First-principles data

Compound; Case; Method; Remark; Result
amorphous HfO2 with 6.7 OH per 100 Å² of surface; "reaction [C6H5N]H* + ZrCp(NMe2)3 → [C6H5N]Zr(C5H5)(NMe2)2* + HNMe2 (ZrCp(NMe2)3 = (cyclopentadienyl)tris(dimethylamido)zirconium) at a full inhibitor layer of aniline (bound by aniline + OH* → C6H6N* + H2O; 4.2 per nm²), supercell area 1.19 nm², p_gas = 10 Pa"; transition-state theory on optB88-vdW//r2SCAN+rVV10; "not checked against measurements; from a constrained structure, not a true saddle; one patch of a glass that a learned potential made; the final products' energy is unknown; with estimated vibrations"; "log10 of the net rate per site in s⁻¹ at 150 °C, for this reaction in the absence of competing ones -37.0; log10 of the net rate per site in s⁻¹ at 250 °C, for this reaction in the absence of competing ones -31.0; log10 of the net rate per site in s⁻¹ at 350 °C, for this reaction in the absence of competing ones -26.8"
Cu(111) (clean surface); "reaction Hf(NMe2)4 → C8H23HfN4* + H* (by C-H scission; Hf(NMe2)4 = tetrakis(dimethylamido)hafnium) at a full inhibitor layer of 1,3-diisopropylimidazol-2-ylidene (bound by IiPr → IiPr*; 1.3 per nm²), less one molecule per cell,, supercell area 1.48 nm², p_gas = 10 Pa"; transition-state theory on optB88-vdW//r2SCAN+rVV10; "not checked against measurements; an unconfirmed saddle; assumes that the H is carried off; no path to this product was searched; with estimated vibrations"; "log10 of the net rate per site in s⁻¹ at 150 °C, for this reaction in the absence of competing ones 0.6; log10 of the net rate per site in s⁻¹ at 250 °C, for this reaction in the absence of competing ones -0.5; log10 of the net rate per site in s⁻¹ at 350 °C, for this reaction in the absence of competing ones -1.3"
bare W(110); "reaction [C4H9S]* + WOCl4 → Cl* + [C4H9S]WOCl3 at a full inhibitor layer of butanethiol (bound by BuSH → C4H9S* + ½ H2; 6.1 per nm²), 1.48 nm² cell, gas at 10 Pa"; transition-state theory on optB88-vdW//r2SCAN+rVV10; "not checked against measurements; from a constrained structure, not a true saddle; the adsorbed precursor is ionized, so this holds only at about one per cell; the top may be a constrained point on the way into the layer; with estimated vibrations"; "log10 of the net rate per site in s⁻¹ at 250 °C, for this reaction in the absence of competing ones -32.2; log10 of the net rate per site in s⁻¹ at 400 °C, for this reaction in the absence of competing ones -25.0; log10 of the net rate per site in s⁻¹ at 550 °C, for this reaction in the absence of competing ones -20.5"
methylated a-SiO2 representing SiOCH, with surface densities of 2.8 nm⁻² for Si-CH3 and 1.4 nm⁻² for OH; "reaction O-H* + Ir(MeCp)(chd) → O-Ir(chd)* + MeCpH (Ir(MeCp)(chd) = (1,3-cyclohexadiene)(methylcyclopentadienyl)iridium) at a full inhibitor layer of (dimethylamino)trimethylsilane (bound by SiMe3(NMe2) + H* → SiC3H9* + C2H7N; 0.7 per nm²), supercell area 1.45 nm², p_gas = 10 Pa"; transition-state theory on rev-vdW-DF2//r2SCAN+rVV10; "not checked against measurements; one patch of a glass that a learned potential made; the slab may have a lower form; with estimated vibrations"; "log10 of the net rate per site in s⁻¹ at 150 °C, for this reaction in the absence of competing ones -16.0; log10 of the net rate per site in s⁻¹ at 250 °C, for this reaction in the absence of competing ones -12.7; log10 of the net rate per site in s⁻¹ at 350 °C, for this reaction in the absence of competing ones -10.8"
clean (100)-oriented TiN surface; "reaction [CH3S]* + Mo(CO)6 → [CH3S]Mo(CO)5* + CO at a full inhibitor layer of methanethiol (bound by MeSH → CH3S* + ½ H2; 6.2 per nm²), supercell area 1.78 nm², p_gas = 10 Pa"; transition-state theory on r2SCAN+rVV10; "not checked against measurements; from a constrained structure, not a true saddle; with estimated vibrations"; "log10 of the net rate per site in s⁻¹ at 150 °C, for this reaction in the absence of competing ones -17.2; log10 of the net rate per site in s⁻¹ at 250 °C, for this reaction in the absence of competing ones -14.3; log10 of the net rate per site in s⁻¹ at 350 °C, for this reaction in the absence of competing ones -12.3"
bare Ru(0001); "reaction RuO4 → RuO3* + O* at a full inhibitor layer of 1-hexyne (bound by BuCCH → C6H9* + ½ H2; 6.3 per nm²), less one molecule per cell,, 1.57 nm² cell, gas at 10 Pa"; transition-state theory on r2SCAN+rVV10; "not checked against measurements; a structure isn't fully relaxed; from a constrained structure, not a true saddle; the adsorbed precursor is ionized, so this holds only at about one per cell; the inhibitors move aside, over an unknown barrier; the top may be a constrained point on the way into the layer; with estimated vibrations"; "log10 of the net rate per site in s⁻¹ at 150 °C, for this reaction in the absence of competing ones 4.3; log10 of the net rate per site in s⁻¹ at 250 °C, for this reaction in the absence of competing ones 4.2; log10 of the net rate per site in s⁻¹ at 350 °C, for this reaction in the absence of competing ones 4.0"